First-principles data

Compound & Space group & Case & Method & Remark & Result \\
\hline
ordered PbS0.5Se0.5 & I41/amd & at a pressure of 3 GPa & AM05 & - & V/N 26 Å3/atom \\
MgBa2As2 & Cmc21 & - & HSE & - & calculated lowest direct band-gap energy E_dir 1.539 eV \\
Pd5YTe & P4/mmm & - & GGA-PBEsol & without LO-TO splitting & maximum zone-center phonon frequency (no LO-TO splitting) 199 cm^-1 \\
ZnMg2O3 & I4/mmm & ε_[001] = -1.6%, uniaxial & r²SCAN & - & V/N 9 Å3/atom \\